Computed values

We ran B2GP-PLYP-D3(BJ)//ωB97X-D3(BJ) on the gas-phase dissociative ionization e⁻ + GeO(OH)2 → GeO(OH)⁺ + OH + 2 e⁻ (remark: not checked against measurements) and found that its 0 K thermochemical threshold energy is 13.15 eV. We ran r²SCAN on an In atom (bonded to 5 O; 3.92 Å from the defect) at an O vacancy (charge 0; the missing O was bonded to 2 In and 2 Ga; nearest metals Ga at 1.8 Å, In at 1.9 Å, Ga at 2.2 Å, In at 2.7 Å and Ga at 3.3 Å) in amorphous indium-gallium oxide (3:1 In:Ga) (remark: not checked against measurements; a learned potential made the glass; it may ionize in a larger cell; with the core hole its sign may differ) and found that its initial-state contribution to the In 1s binding energy shift from the average over In atoms in the defect-free film is -0.12 eV and its In 1s BE shift (initial state only, same atom, defective minus pristine) is -0.03 eV. When the reaction [C4H10O3P]* + Mo(CO)6 → [C4H10O3P]Mo(CO)5* + CO at a full inhibitor layer of butylphosphonic acid (bound by BuPO3H2 → PC4H10O3* + ½ H2; 5.4 per nm²), less one molecule per cell, on clean (110) facet of W (1.48 nm² supercell) is calculated with optB88-vdW//r2SCAN+rVV10 (remark: not checked against measurements; the reference layer relaxed to a lower form), the final-state energy with products adsorbed, relative to reactants at infinite separation is 1.30 eV. When the second intermediate in the aqueous cleavage of the Si-N bond of Si(OH)2-NH in the ring Si(OH)2NH(SiH2NH)3 (a cluster model of silicon nitride) by water (3 further explicit waters, in pure water, associative path; at this point: adduct) is calculated with ωB97M-V/SMD//B3LYP-D4, the Si–N(leaving group) Wiberg bond index is 0.39, the central Si atomic charge (IAO) is 1.80 e and the partial charge on the leaving nitrogen from intrinsic atomic orbital analysis is -0.93 e. When a Fe-for-Zr substitution (FeZr) in m-zirconia is calculated with r2SCAN with HSE06 band edges (remark: less sure for a partly filled d or f shell; the host's gap may be too narrow; this method missed its lab check), the (2+/+) charge transition level above the VBM is 0.61 eV, the (2+/+) charge transition level below the CBM is 4.60 eV, the (−/2−) charge transition level above the VBM is 3.72 eV and the (−/2−) charge transition level below the CBM is 1.49 eV. We ran r2SCAN+rVV10 on the reaction Si-N + H2 → Si-H + H-N of one molecule with one Si-N bond in amorphous Si3N4 (at one 1.74 Å bond picked as typical, with the attacked Si bonded to 4 N, and the leaving N to 3 Si at angles of 109° and 130° to the bond) (remark: a learned potential made the glass; the attacked bond doesn't fully break) and found that its change in zero-point energy from the isolated gas molecule and empty glass to the transition state is 0.13 eV and its zero-point energy correction to the reaction energy (relative to the free gas and the empty glass) is 0.30 eV. We ran CCSD(T)//ωB97X-D3(BJ) on dissociative ionization of gaseous AgO by electron impact to give Ag + O⁺ + 2 e⁻ (remark: not checked against measurements) and found that its 0 K thermochemical threshold energy is 15.43 eV. When a Zn atom (bonded to 3 O; 2.88 Å from the defect) at an O vacancy (charge 0; the missing O was bonded to 1 In, 1 Ga and 1 Zn; nearest metals Zn at 1.7 Å, In at 1.8 Å, Ga at 2.4 Å, Zn at 2.9 Å and In at 3.2 Å) in non-crystalline In–Ga–Zn oxide with [In]:[Ga]:[Zn] = 2:1:2 is calculated with HSE06 on r2SCAN geometries (remark: such values missed their lab check; a learned potential made the glass), the nuclear quadrupole coupling constant C_Q of ⁶⁷Zn is 49.6 MHz. When SiH3 adsorbed on Si-terminated C54-TiSi2(111) precovered with 17.6 Si per nm² (1.36 nm² cell) is calculated with rev-vdW-DF2 (remark: the surface itself rearranges; the layer rearranges into a lower form than its reference; the layer has a lower arrangement that the search missed; the search may have missed a lower arrangement of the layer), the minimum Si(ads)-Si(surf) bond distance is 2.35 Å and the r(Si–H) within the adsorbate is 1.50 Å. When the post-reaction complex of the abstraction WOCl4 + SiH3 → WOCl3 + SiH3Cl in the gas phase (doublet state) is calculated with PBE0-D3(BJ)//ωB97X-D3(BJ) (remark: not checked against measurements; strong spin-orbit coupling is left out), the enthalpy relative to the separated reactants at 298 K is -197.2 kJ mol⁻¹. We ran r2SCAN+rVV10 on a free-standing Hf0.5Zr0.5O2 slab (parent phase: polar orthorhombic Pca21, orientation: (011), cation layers: 8) (polar axis c, Hf and Zr in alternate planes, with 1 × (O replaced by NH) on each face per 37 Å² cell, faces named by its polarization as cut) (remark: not checked against measurements; the film left that phase as it relaxed, and what it became depends on the search) and found that its interlayer spacing between cation layers 7 and 8 (numbered from the positively polarized surface) is 1.173 Å. We ran LDA on wurtzite GaN with 8.33% Zn and 8.33% Hf on the cation sublattice ((0001)-oriented film at -2% biaxial strain, single Ga40Zn4Hf4N48 special quasirandom structure, monodomain) (remark: not checked against measurements) and found that its stiffness tensor element c11 is 359 GPa, its stiffness tensor element c12 is 168 GPa, its stiffness tensor element c13 is 123 GPa, its stiffness tensor element c33 is 385 GPa and its stiffness tensor element c44 is 78 GPa. When a Pd-for-Hf substitution (PdHf) in m-hafnium oxide (total magnetic moment 1 μB for q = +1 and 0 μB for q = 0) is calculated with HSE06 (remark: the host itself traps this carrier about as well), the (+/0) charge transition level above the VBM is 0.51 eV and the (+/0) charge transition level below the CBM is 5.21 eV. We ran PBE0-D3(BJ)/SMD//B3LYP-D4 on the aqueous cleavage of the Si-N bond of Si(NH2)2-NH in the ring Si(NH2)2NH(SiH2NH)2 (a cluster model of silicon nitride) by HF with H3O⁺ (3 additional explicit water molecules, 1 M preassociated etchant, associative pathway) (remark: this method missed its lab check) and found that its Gibbs free energy change for forming the third intermediate (adduct) from the isolated reactants at 25 °C is -77.1 kJ mol⁻¹, its free energy of TS4 (2 hydrogen transfers) relative to the isolated reactants at 25 °C is -62.0 kJ mol⁻¹, its G(INT4, adduct) − G(separated reactants) at 25 °C is -121.0 kJ mol⁻¹, its ΔG of TS5 (Si–N cleavage) vs. separated reactants at 25 °C is -95.6 kJ mol⁻¹ and its ΔGPC relative to isolated reactants (T = 25 °C) is -162.3 kJ mol⁻¹. When the gas-phase dissociative electron attachment e⁻ + Co(MeCp)H → CoH⁻ + MeCp is calculated with ωB97M-V//ωB97X-D3(BJ) (remark: not checked against measurements; a ground state's spin is unsure), the 0 K thermochemical threshold energy is 2.61 eV. When an S atom (in SH; bonded to H, and to Zn of the surface; accepting an H bond from O) of reacted H2S (split into SH (on Zn) and H (on O)) on hydroxylated wurtzite ZnO(0001), with 5.6 bridging OH per nm² (coverage 0.92 per nm²) is calculated with r2SCAN+rVV10 (remark: the slab has an unscreened polarization field; other products may be lower), the internuclear distance of the sulfur-hydrogen bond is 1.35 Å, the S–Zn bond length to the surface is 2.30 Å, the H-bond distance as acceptor, measured to the H on the donor O is 2.26 Å and the height relative to the topmost heavy atom of the surface before adsorption is 1.2 Å. We ran r2SCAN+rVV10//rev-vdW-DF2 on the reaction Ru(OH)* + H* → Ru* + H2O* on Al-terminated RuAl(100) (remark: this method puts whole depositions too far uphill) and found that its reaction energy for separately adsorbed reactants and products is 0.31 eV. We ran r2SCAN + spin-orbit coupling on La3Pt3Bi4 in I-43d (r2SCAN structure) (remark: without dispersion, so weakly bound layers or chains may lie too far apart) and found that its ballistic conductance per unit area across the (001) plane is 0.136 ×10¹⁵ S/m², its ballistic conductance per unit area across the (110) plane is 0.134 ×10¹⁵ S/m² and its ballistic conductance per unit area across the (111) plane is 0.137 ×10¹⁵ S/m². When δ-Ni2Al3 (crystal structure from r2SCAN) is calculated with HSE06 + Boltzmann transport with a constant relaxation time (remark: the same calculation in r2SCAN missed its lab check on Hall coefficients for a constant mean free path), the ordinary low-field Hall coefficient RH for B ∥ a at 295 K (negative for electrons) is 2.50 ×10⁻¹⁰ m³/C, the low-field ordinary RH (295 K, H ∥ c) is 3.61 ×10⁻¹⁰ m³/C and the ordinary RH at 295 K (low-field limit, directional average, negative if electron-like) is 2.87 ×10⁻¹⁰ m³/C. When Zr5Al3 in I4/mcm is calculated with r2SCAN+rVV10//rev-vdW-DF2 (remark: a lower electronic state may exist; only collinear orders in a small cell were searched), the M_tot per f.u. is 2.61 Bohr magnetons and the largest local moment is 0.56 Bohr magnetons. We ran a collision-limit estimate on ωB97M(2)//PBE0-D3(BJ) on the gas-phase reaction P(SiMe3)3 → P(SiMe3)2 + SiMe3 (remark: not checked against measurements) and found that its log10(k∞,max/s⁻¹) at 200 °C is -16.4, its log10(k∞,max/s⁻¹) at 300 °C is -9.9 and its log10(k∞,max/s⁻¹) at 400 °C is -5.4. We ran harmonic transition-state theory on optB88-vdW//rev-vdW-DF2 on the reaction Mo((CH3)3CN)2(N(CH3)2)2* → Mo((CH3)3CN)2(N(CH3)2)* + N(CH3)2* on Mo(110) precovered with 9.1 O per nm² (1.75 nm² cell) (remark: the same calculation in rev-vdW-DF2 missed its lab check on clean surfaces' barriers; the saddle has no imaginary mode on a rigid slab; may be too fast, as any rise to the separated fragments isn't counted) and found that its log10(reaction probability per collision from the gas) at 300 °C, site blocking by the layer ignored is 0.0. When tetragonal (P42/nmc) HfO2:Er with Er at a cation-site fraction of 6.25% and compensating V_O at an O-site fraction of 1.56% (stress-free, Hf30Er2O63 SQS supercell, one configuration) is calculated with r2SCAN+rVV10 (remark: not checked against measurements), the shortest pseudocubic lattice parameter is 5.063 Å, the intermediate-length cell edge in the pseudocubic setting is 5.071 Å and the maximum pseudocubic lattice parameter is 5.151 Å. When one He atom in densified vitreous SiO2 (one amorphous cell, at its Si8O8 ring bottleneck, nearest atom 1.96 Å from the center in the gas-free matrix, minimum penetrant–matrix distance He–O 2.23 Å) is calculated with r2SCAN on r2SCAN+rVV10 geometries (remark: not checked against measurements; the glass is a bond-switching model), the gas permeation barrier, taken as the maximum insertion energy along the easiest path through the glass with respect to the free gas is 0.36 eV and the diffusion energy barrier ΔE_diff (top of the easiest pathway through the glass, with the lowest-energy site as zero) is 0.37 eV. We ran B2GP-PLYP-D3(BJ)//ωB97X-D3(BJ) on the gas-phase dissociative ionization e⁻ + Hacac → CH3C(CH)OH⁺ (rearranged) + CH3CO + 2 e⁻ (parent molecule: acetylacetone (enol)) (remark: this method's mean absolute error is over its lab check's limit) and found that its 0 K thermochemical threshold energy is 11.76 eV. We ran DD-PBE0 on the nitrogen-on-oxygen substitutional defect in amorphous indium-gallium-zinc oxide (In:Ga:Zn molar ratio of 1:1:4) (O site originally coordinated by three Zn at 1.87, 1.92 and 1.93 Å and one In at 2.24 Å) (remark: a learned potential made the glass; not checked against measurements, and a related check on crystals missed; a single hole may be bound too weakly; one site in one model) and found that its (+/0) charge transition level below the CBM is 0.99 eV, its (0/−) charge transition level below the CBM is 1.05 eV, its (+/0) charge transition level above the VBM is 2.26 eV and its (0/−) charge transition level above the VBM is 2.19 eV. We ran r2SCAN-D4//ωB97X-D3(BJ) on the gas-phase ligand exchange Nb((CH3)3CN)(N(CH3)2)3 + Al(CH3)3 → Nb((CH3)3CN)(N(CH3)2)2(CH3) + Al(N(CH3)2)(CH3)2 (remark: not checked against measurements) and found that its ΔH of reaction at 298 K is 0.1 kJ mol⁻¹. When Au on Ge's site in diamond-cubic Ge in Fd-3m (with the pure elements as reservoirs) is calculated with rev-vdW-DF2 with HSE06 band edges (remark: an unsure finite-size correction; not checked against measurements), the defect formation enthalpy with the Fermi energy at midgap is 1.04 eV and the defect charge state q (EF at midgap) is -1 e. We ran HSE06 on a P-for-Al substitution (PAl) in wurtzite aluminum nitride (q = -3, S = 1/2, approximately C1 symmetry) (remark: this charge is never the stable one) and found that its combined contribution of all aluminum atoms to the net spin magnetisation is 0.14 electrons, its combined contribution of all nitrogen atoms to the net spin magnetisation is 0.34 electrons and its combined contribution of all phosphorus atoms to the net spin magnetisation is 0.52 electrons. We ran r2SCAN + transition-state theory with a kT/h prefactor on an ordinary Si-O bond in the near-interface region of a-SiO2 on a-InGaZnO4, model 2 (2.1 Å into the amorphous SiO2 from interface 1, total charge 0, reaction: Si-O + a free H atom → Si• + H-O) (remark: one path at one site in one model; an end point may not be fully relaxed; a higher saddle may be missing; more than one step, with one saddle converged; not checked against measurements) and found that its log10 of the ZPE-corrected forward rate constant in s⁻¹ at 125 °C is 1.9 and its log10 of the ZPE-corrected forward rate constant in s⁻¹ at 400 °C is 6.6. We ran transition-state theory on RPBE with PBEsol's prefactor on a single Co adatom on Ru(0001) with In in a quarter of its top layer (remark: not checked against measurements; the added element's arrangement is assumed; the prefactor is assumed, and may be tenfold off) and found that its single-path rate of place exchange between adatom and surface atom at 25 °C is 8e-13 s⁻¹, its single-path rate of place exchange between adatom and surface atom at 100 °C is 7.3e-08 s⁻¹, its single-path rate of place exchange between adatom and surface atom at 250 °C is 0.033 s⁻¹ and its single-path rate of place exchange between adatom and surface atom at 400 °C is 45 s⁻¹. When the gas-phase reaction [BMe3]2 → 2 BMe3 is calculated with PBE0-D3(BJ) (remark: not checked against measurements; the dimer is a loose pair), the ΔH_diss(298 K) is 7.8 kJ mol⁻¹ and the reaction entropy change at 298 K, 1 bar is 135 J/(mol K).